r2SCAN+rVV10 predicts that LiMgGaTe3 (I-42d) has a bulk modulus B_0 of 34 GPa.